Within r2SCAN+rVV10, Ta$_5$B$_6$(010) on WSe$_2$(0001) is found to have a shortest nearest-neighbour distance across the interface of 2.92 Å.

P6/mmm La10Si8O3(10-10) on C2/c CaAl4O7(100) was studied in r2SCAN+rVV10, where its shortest nearest-neighbour distance across the interface equals 1.78 Å and its dipole-induced potential shift at the interface equals 0.407 eV.

Pt(110) on MgTa$_2$O$_6$(101) was studied in r2SCAN+rVV10, where its shortest nearest-neighbour distance across the interface equals 1.99 Å and its dipole-induced potential shift at the interface equals 0.0970 eV.

Within r2SCAN+rVV10, Al(111) on InTaO$_4$(110) is found to have a shortest nearest-neighbour distance across the interface of 1.86 Å and a dipole-induced potential shift at the interface of 0.692 eV.